Calculated properties

α-quartz O2Si, zirconium at the silicon position paired with a potassium interstitial defect (Zr(Si)–K(i)), charge +1 / DFT (r2SCAN) / Bader charge of O (one atom 1.6 Å from the defect's centre): -1.47 e / Bader charge of O (one atom 1.9 Å from the defect's centre): -1.45 e / Bader charge of O (one atom 2.4 Å from the defect's centre): -1.44 e / Bader charge of Si (one atom 2.8 Å from the defect's centre): 3.22 e / Bader charge of O (one atom 2.9 Å from the defect's centre): -1.62 e / Bader charge of O (one atom 3.0 Å from the defect's centre): -1.62 e